Computed values

Crystal; Theory; Shortest bond between an Ni atom of the adsorbate and an Ni atom of the surface [Å]; Minimum adsorbate–surface C–Ni distance [Å]; Maximum Ni-C bond length within the adsorbate [Å]; max. C-C bond length (adsorbate) [Å]
Ni(CH₂CHCH₂)₂ adsorbate on Ni(111); rev-vdW-DF2; 2.34; 2.09; 2.26; 1.47